Compound  Space group  Case  Theory  Remark  Result
monoclinic P21/c phase of ZrO2 with 12.5% of its cations replaced by Ce plane by plane in adjacent cation planes normal to a of the polar phase  -  relaxed lattice, Zr28Ce4O64 simulation cell  LDA  not checked against measurements  relative energy with respect to the ferroelectric Pca2_1 phase -21.3 meV per formula unit
gallium oxide  C2/m  glide by [010] on the (001) slip plane, glide-plane interlayer distance 0.72 Å, b the shortest and a the longest cell axis  PBEsol on r²SCAN geometries  not checked against measurements  unstable stacking energy, atoms relaxed only perpendicular to the fault plane 592 mJ/m²
(-111)-oriented monoclinic HfO2 after surface hydroxylation (2.3 × 10¹⁴ terminal and 2.3 × 10¹⁴ bridging OH groups/cm²)  -  O atom (bonded to C, and to Hf of the surface; one of 2 alike) of intact adsorbed tricarbonyl(1,3-cyclohexadiene)ruthenium, coverage = 0.76/nm2  r²SCAN ΔSCF on r²SCAN+rVV10 geometries  not checked against measurements  core-level O 1s binding-energy shift (relative to O bonded to C in gaseous Ru(chd)(CO)3) -0.15 eV; initial-state part of the O 1s shift (relative to O bonded to C in gaseous Ru(chd)(CO)3) 0.93 eV; final-state (screening) part of the O 1s shift (relative to O bonded to C in gaseous Ru(chd)(CO)3) -1.08 eV
aqueous equilibrium [MoO(OH)4]⁻ + Cl⁻ + H⁺ ⇌ [MoOCl(OH)3(H2O)]⁻  -  -  LC-ωPBE-D3(BJ)/SMD//B3LYP-D4 with no outer waters and a literature proton hydration energy  not checked against measurements, and ωB97M-V/SMD's mean absolute error on binding constants is 8.1 log units  log10 equilibrium constant (25 °C) 9.3
Ge(100) slab with F surface coverage of 6.3 atoms per square nanometre, built from the bare p(2×2) surface with buckled dimers  -  lateral cell area of 1.28 nm²  r²SCAN+rVV10  from a provisional projection  average F–Ge ICOHP of added F bonded to 1 Ge -7.13 eV; ICOBI-derived mean bond order of F–Ge bonds formed by added F having 1 Ge in the first coordination shell 0.70
clean Si(001)-(2×1) under +1.5% biaxial strain  -  reaction SiH2Cl2(g) → SiHCl2* + H* (dissociative adsorption) at the two atoms of one dimer (bare Si and bare Si), 2.44 nm² slab cell  r²SCAN+rVV10  -  transition-state interatomic distance of the Si–Si bond made in the reaction 2.88 Å; TS distance between the H and Si atoms that become bonded 1.67 Å; transition-state interatomic distance of the Si–H bond broken in the reaction 1.62 Å; lower bound on the TS imaginary frequency 84 cm⁻¹
amorphous indium gallium zinc oxide with an atomic ratio of In:Ga:Zn = 4:2:3  -  O atom (bonded to 1 In and 3 Zn; 3.99 Å from the defect) at interstitial H (charge +1; as a hydroxyl; nearest metals Ga at 2.3 Å, Zn at 2.4 Å, Ga at 2.8 Å, In at 3.1 Å and Zn at 3.2 Å)  LAK on r²SCAN geometries  such values missed their lab check; a learned potential made the glass  C_Q(¹⁷O) -1.16 MHz
amorphous indium-zinc oxide (1:3 In:Zn)  -  O atom (neighbours Zn at 1.96 Å (which has 4 O), In at 2.18 Å (6 O), In at 2.26 Å (6 O), In at 2.38 Å (6 O); 3.27 Å from the defect) at an O vacancy (charge 0; the missing O was bonded to 1 In and 3 Zn; nearest metals Zn at 1.8 Å, Zn at 1.8 Å, Zn at 1.8 Å, In at 2.2 Å and Zn at 3.1 Å)  r²SCAN  not checked against measurements; a learned potential made the glass; includes a lasting rearrangement of the glass; with the core hole its sign may differ  O 1s binding energy shift without final-state effects, relative to the O average in the defect-free film -0.37 eV; defect-induced initial-state shift in the O 1s binding energy of the same atom -0.42 eV
RuH2(PF3)3* → RuH2(PF3)2* + PF3* on Ru(0001)  -  -  harmonic transition-state theory on rev-vdW-DF2  this method missed its lab check on barriers; an earlier saddle may be higher  log10 k_fwd (s⁻¹) at 200 °C 10.8; log10 k_fwd (s⁻¹) at 300 °C 11.1; log10 k_fwd (s⁻¹) at 400 °C 11.4
HfZrO4  Pc  Al on Hf's site, polar orthorhombic phase, Hf and Zr in alternate (001) planes, charge 0, spin 1/2, about C1 symmetry, nucleus: Zr with 7 O at 2.01 to 2.40 Å, 2.4 Å from the atom with the most spin  r²SCAN on HSE06 geometries  a lower, rearranged state exists; the isotropic part lacks core polarization; in a test radical the isotropic part was over 25% off the all-electron value  b(⁹¹Zr) (axial hf coupling, A∥ = a + 2b) -0.38 MHz
β-Si3N4(0001) with 6.0 F and 6.0 NH per nm²  -  C atom (in CH3; bonded to 3 H, and to Si of the surface) of reacted AlMe2(OiPr) (split into C4H10AlFO (with F from the slab, on F) and CH3 (on Si)), coverage = 0.67/nm2  PBEsol ΔSCF on r²SCAN+rVV10 geometries  not checked against measurements; other products may be lower  C 1s core-level shift with respect to C bound to 3 H and Al in gaseous dimethylaluminum isopropoxide -0.41 eV
Pt(MeCp)Me3 adsorbed on bare anatase TiO2(101)  -  coverage 0.86 per nm², intact  RPBE-D3//r²SCAN+rVV10  not checked against measurements  electronic adsorption energy ΔE_ads, exothermic negative -0.93 eV